Computed values

crystal	space group	functional	a-axis lattice constant [Å]	density [g/cm3]	average nearest-neighbor distance ⟨d_NN⟩ [Å]	shortest bond length from K to its first coordination sphere [Å]	longest K bond length in the first coordination shell [Å]	experiment
KNbO3	Pm-3m	HSE06	3.980	4.741	2.155	2.814	2.814	a = 4.01 Å (perovskite), density = 4.634 g/cm³ (cubic perovskite, calculated from crystal structure)